Task: estimate the HSE06 (partly with r²SCAN force constants) + Boltzmann transport (3- and 4-phonon and isotope scattering) result for GaInZnO₄ in R3m (ordered atomic arrangement assumed, at 300 K in the relaxation time approximation) (remark: the real, disordered material conducts heat much less well).
Answer: phonon mean free path (MFP) at which cumulative κ reaches 50% of the total 150 nm